Simulation summary

Formula & Symmetry & System & Functional & Remark & Result \\
\hline
trigonal W3TiC2Ge2 & P3m1, #156 & with the lattice vectors of Nb3TiC2Ge2 & PET-MAD-S 1.6 (machine-learned potential) & - & Voigt–Reuss–Hill shear modulus 73.70 GPa; Young's modulus (Voigt–Reuss–Hill average) 187.9 GPa; C11 227.3 GPa; C12 96.62 GPa; C13 101.5 GPa; C33 199.8 GPa \\
tetragonal Rb2CsNbO4 & I-42m, #121 & - & AM05 & doubtful & directionally averaged hole effective mass (harmonic mean) 3.150 mₑ \\
orthorhombic InGa3As2Sb2 & Pmm2, #25 & - & DFT-r2SCAN & - & enthalpy of formation -0.29 eV atom⁻¹ \\
orthorhombic Pd3Cu3Sn2 & Pmmm, #47 & with the lattice vectors of Ni3Cu3Sn2 & DFT-PBEsol & - & bulk elastic modulus 290 GPa \\